- Cl5 Sb1 (space group #194): HSE06 hybrid DFT computed least direct gap 2.64 eV
- AgMg2InS4 (space group Pmn21): r2SCAN meta-GGA volume 23.7 Å³ per atom